Simulation summary

## monoclinic BeCu3Se2Te2 (No. 5)
PET-MAD-S 1.6 (machine-learned potential) results
E_form: -0.25 eV/atom